Calculated properties

When V6CoNi (space group Pm-3) is calculated with DFT-r2SCAN, the permittivity at 633 nm (ε1) is -15 and the permittivity at 633 nm (ε2) is 41.